compound & case & theory & remark & change in transition-state energy from the clean surface, with both energies relative to the gas [eV] \\
\hline
the reaction Rh(EtCp)(chd)* + O* → Rh(cyclo[C(CHCH3)CHCHCHCH])(chd)* + OH* on Rh(111) precovered with 7.6 O per nm² & 1.57 nm² cell, chd: 1,3-cyclohexadiene & r2SCAN+rVV10//rev-vdW-DF2 & the same calculation in rev-vdW-DF2 missed its lab check on clean surfaces' barriers; the layer has a lower arrangement that the search missed; the layer rearranges into a lower form than its reference; the search may have missed a lower arrangement of the layer; the slab's lower magnetic state isn't used; it binds differently on the clean surface; the clean surface's cell may differ in width & 1.20 \\
the reaction Ru(Me-amd)2(CO)2* → Ru(CH3NC(CH3)NCH2)(Me-amd)(CO)2* + H* on Ru(0001) precovered with 10.1 H per nm² & 1.59 nm² cell, Me-amd: N,N'-dimethylacetamidinate & r2SCAN+rVV10//rev-vdW-DF2 & the same calculation in rev-vdW-DF2 missed its lab check on clean surfaces' barriers; a stray imaginary mode, so a lower structure may lie near; the search may have missed a lower arrangement of the layer; the clean surface was searched harder than the layer & 1.35 \\
H abstraction from BH$_{3}$* forming BH$_{2}$* and H* on Ir(111) functionalized with 1.9 acac per nm² & 1.61 nm² cell, acac: acetylacetonate & RPBE//rev-vdW-DF2 & the saddle is mainly another motion than the bond's breaking; the clean surface's cell may differ in width; the clean surface's value is doubtful; further bonds break past the saddle; the top lies below the separated reactants or products & 0.11 \\
HCOOH* → HCO* + OH* on C$_{6}$H$_{6}$-precovered Mo(110) (1.7 C$_{6}$H$_{6}$/nm²) & 1.75 nm² cell & optB88-vdW//rev-vdW-DF2 & the same calculation in rev-vdW-DF2 missed its lab check on clean surfaces' barriers; the clean surface's cell may differ in width & -0.11 \\